Compound	Method	Result
Fm-3m Pt (100)/Pa-3 RuSe2 (100)	r2SCAN+rVV10	shortest interatomic distance across the interface 2.31 Å; interface dipole potential 1.08 eV
Fm-3m Pt (111)/Fm-3m SrTe (100)	r2SCAN+rVV10	shortest interatomic distance across the interface 2.68 Å; interface dipole potential 2.43 eV
Pnma Mg2SiO4 (101)/Fd-3m MgAl2O4 (100), coincidence cell 2	r2SCAN+rVV10	shortest interatomic distance across the interface 1.75 Å
I41/amd WB (001)/R3m InGaZnO4 (11-20)	r2SCAN+rVV10	shortest interatomic distance across the interface 1.37 Å; interface dipole potential 0.0664 eV
P-6m2 NbN (10-12)/P-42m AgIn5Se8 (001), coincidence cell 2	r2SCAN+rVV10	shortest interatomic distance across the interface 2.55 Å; interface dipole potential -1.73 eV
Fm-3m TiC (100)/R-3m La2GeI2 (0001)	r2SCAN+rVV10	shortest interatomic distance across the interface 3.34 Å; interface dipole potential 0.0923 eV
P21/m MoTe2(001) on P4/nmm LaOBr(001)	r2SCAN+rVV10	shortest interatomic distance across the interface 3.62 Å; interface dipole potential 0.0202 eV
Pbcn FeAl3Si2 (001)/I4/mmm SnF4 (001)	r2SCAN+rVV10	shortest interatomic distance across the interface 1.68 Å; interface dipole potential -2.45 eV